First-principles data

We ran HSE06-D3(BJ)//r2SCAN+rVV10 on the etch step (*Si)2(*SiBr)SiBr + H2O(g) + H2O(g) → (*Si)2(*SiBr)Si(OH) + HBr(g) + H2O(g) (H2O replacing Br, with a second H2O as the proton's relay) on (100) silicon with a 2×1 dimer reconstruction and every dimer atom singly Br-terminated (supercell cross-section 1.18 nm²) (remark: not checked against measurements) and found that its co-adsorption energy of both molecules before reaction (negative if bound) is -0.57 eV, its reaction energy (from the separated reactants to the separated products) is 0.32 eV, its reaction energy (from the separated reactants to the adsorbed products, before desorption) is -0.45 eV and its desorption energy of both gaseous products is 0.77 eV.